amorphous phase of In-Ga-Zn-O with 5:1:3 cation stoichiometry, O atom (bonded to 2 In and 1 Ga; 2.89 Å from the defect) at an O vacancy holding one H (charge -1; as H on metal; the missing O was bonded to 1 Ga and 2 Zn; nearest metals In at 1.6 Å, In at 1.8 Å, Zn at 1.9 Å, Zn at 3.5 Å and In at 3.6 Å) | LAK on r²SCAN geometries (remark: such values missed their lab check; a learned potential made the glass; it may ionize in a larger cell; metals trap two of the electrons, and in HSE06 such forms are almost never as stable as charge +1) | oxygen-17 quadrupolar coupling C_Q -3.21 MHz